Simulation summary

| Crystal | Space group | Case | Method | Result | observed |
|---|---|---|---|---|---|
| L11 CuNi | - | - | rSCAN | density of states at the Fermi level 0.738 states/eV per atom; mean Fermi velocity 4.097 10⁵ m/s | - |
| TaNbW2Se8 | Pmm2 | -0.8% biaxial strain in the (010) plane | rev-vdW-DF2 | density of states within about 0.4 eV of the Fermi level 0.389 states/eV per atom; energy relative to the unstrained cell 1.901 meV/atom; mean in-plane stress, positive in tension -1.698 GPa | - |
| 15R-zinc sulfide | No. 160 | -0.5% uniaxial strain along [1-100] | PBE+D3(BJ) | computed smallest direct gap 2.101 eV | unstrained ZnS (β, F-43m): band gap 3.54 eV (300 K) |
| Si5C3 | No. 6 | -1% uniaxial strain along [100] | PBEsol | volume 12.5 Å³/atom | - |
| Mo2Nb2Se5S | No. 6 | +1.6% biaxial strain in the (001) plane | PET-OMAD-S (machine-learned potential) | volume 18.8 Å³/atom | - |
| TaTiSi4 | No. 38 | +1.5% biaxial strain in the (001) plane, other dimensions held | PBEsol | density of states within about 0.2 eV of the Fermi level 0.449 states/eV per atom; energy relative to the unstrained cell 7.775 meV/atom; mean in-plane stress, positive in tension 5.725 GPa | - |
| EuYNi2B8 | I4/mmm | - | PBE+U | largest spin moment on one atom 6.620 μB | - |
| Sn3Ni3Sb | No. 8 | +1.5% biaxial strain in the (100) plane | vdW-DF-C09 | density of states within about 0.2 eV of the Fermi level 0.451 states/eV per atom; energy relative to the unstrained cell 4.216 meV/atom; mean in-plane stress, positive in tension 2.496 GPa | - |